Computed values

Formula & Space group & Functional & Result & measured \\
\hline
K2TaBr6 & #139 & r2SCAN+rVV10 & density 4.37 g/cm³; cohesive energy 3.58 eV/atom & - \\
NaSiB3 & #166 & PBE & density 2.32 g/cm³; energy above competing phases -51 meV/atom; cohesive energy 4.97 eV/atom & - \\
Li2MgTiO4 & #7 & r2SCAN & density 2.79 g/cm³; cohesive energy 5.46 eV/atom & - \\
BaAgBi & #194 & HSE06 & density 7.48 g/cm³; energy above competing phases -108 meV/atom & - \\
CrAs2O7 & #2 & r2SCAN+U & density 3.95 g/cm³ & - \\
In2Te3 & #9 & r2SCAN+rVV10 & density 5.63 g/cm³; energy above competing phases 7 meV/atom; cohesive energy 2.97 eV/atom & In2Te3 (F-43m): cohesive energy 2.72 eV per atom (heats of formation); In2Te3 (sphalerite, F-43m): density 5.8 g/cm³ (high-temperature form) \\
Sc2ZrAs2Se2 & #13 & r2SCAN+rVV10 & density 5.10 g/cm³; energy above competing phases 56 meV/atom; cohesive energy 5.30 eV/atom; states at Fermi level 0.12 per eV per atom & - \\
Sb2O3 & Pmn21 & PBE & density 4.62 g/cm³; energy above competing phases 5 meV/atom; cohesive energy 4.23 eV/atom & Sb2O3 (phase not stated): cohesive energy 4.14 eV per atom (heats of formation); Sb2O3 (valentinite, Pccn): density 5.76 g/cm³ (printed as specific gravity) \\
Mg2TiNbSn2 & #115 & r2SCAN & density 5.60 g/cm³; energy above competing phases 66 meV/atom; cohesive energy 3.73 eV/atom; states at Fermi level 0.62 per eV per atom & - \\
Heusler Ni2MnSb & - & PBEsol & density 9.20 g/cm³; states at Fermi level 0.54 per eV per atom & - \\
Mg2CdSb2 & #115 & r2SCAN & density 4.52 g/cm³; cohesive energy 2.23 eV/atom; states at Fermi level 0.021 per eV per atom & - \\
CaMnO2 & #227 & r2SCAN & density 4.33 g/cm³; energy above competing phases 47 meV/atom; cohesive energy 5.26 eV/atom & - \\
Rb2PaTaSe6 & #186 & r2SCAN & density 5.54 g/cm³; energy above competing phases 43 meV/atom; cohesive energy 4.42 eV/atom & - \\
Ca2Y2S5 & #12 & PBE & density 3.01 g/cm³; energy above competing phases 55 meV/atom; cohesive energy 5.14 eV/atom & - \\
TiNbMo & #164 & PBE & density 7.85 g/cm³; energy above competing phases 49 meV/atom; cohesive energy 6.21 eV/atom; states at Fermi level 1.66 per eV per atom & - \\
Zr2V3Fe & #166 & PBE & density 6.80 g/cm³; energy above competing phases -22 meV/atom; cohesive energy 5.72 eV/atom; states at Fermi level 1.06 per eV per atom & - \\
Cd3Si13P12Cl10 & P-3 & r2SCAN+rVV10 & density 2.78 g/cm³; energy above competing phases 23 meV/atom; cohesive energy 3.84 eV/atom & - \\
Al3BC & #160 & r2SCAN & density 2.83 g/cm³; energy above competing phases 40 meV/atom; cohesive energy 5.07 eV/atom; states at Fermi level 0.03 per eV per atom & - \\
LiO2 & #139 & r2SCAN+rVV10 & density 2.21 g/cm³; cohesive energy 3.36 eV/atom; states at Fermi level 0.216 per eV per atom & - \\
Ca2AgBi & #225 & r2SCAN & density 5.92 g/cm³; energy above competing phases 93 meV/atom; cohesive energy 3.01 eV/atom; states at Fermi level 0.043 per eV per atom & - \\
NbVF6 & #139 & r2SCAN+U & density 3.24 g/cm³; energy above competing phases 5 meV/atom & - \\
Rb2AuI & #187 & PBE & density 3.36 g/cm³; energy above competing phases 57 meV/atom; cohesive energy 2.31 eV/atom & - \\
Sb2Te2Se & #160 & r2SCAN+D4 & density 6.16 g/cm³; energy above competing phases 21 meV/atom & - \\
ThOS & #129 & r2SCAN+rVV10 & density 8.77 g/cm³; energy above competing phases -120 meV/atom; cohesive energy 7.50 eV/atom & density 8.78 g/cm³ (PbFCl type, X-ray density) \\
MnNb2S4 & #7 & r2SCAN+rVV10 & density 4.98 g/cm³; cohesive energy 5.50 eV/atom & Mn0.5NbS2 (alloy, hexagonal): density 4.71 g/cm³ \\
S2N2 & #14 & r2SCAN+D4 & density 2.30 g/cm³; energy above competing phases 717 meV/atom & density 2.22 g/cm³ \\
Cs2RbGdI6 & R3 & PBE & density 3.65 g/cm³; energy above competing phases 18 meV/atom; cohesive energy 2.89 eV/atom & - \\
Ruddlesden-Popper SrLa2Al2O7 & - & r2SCAN & density 6.09 g/cm³; energy above competing phases 5 meV/atom; cohesive energy 6.57 eV/atom & - \\
Ta5OsSi3 & #193 & r2SCAN & density 13.59 g/cm³; energy above competing phases 360 meV/atom; cohesive energy 7.15 eV/atom; states at Fermi level 0.50 per eV per atom & - \\
K2NiO3 & #62 & r2SCAN+U & density 3.64 g/cm³; energy above competing phases 19 meV/atom & - \\
Cs13Fe4O17 & #1 & r2SCAN+U & density 4.58 g/cm³; energy above competing phases 32 meV/atom & - \\
K2LiCoH6 & Fm-3m & r2SCAN & density 2.24 g/cm³; cohesive energy 2.50 eV/atom & - \\